Simulation summary

Crystal & Space group & Theory & Magnetic moment per atom [μB per atom] \\
\hline
MoB4 & R-3m & LDA & 0.00 \\
Ti₂OTe₂ & No. 139 & r²SCAN & 0.00 \\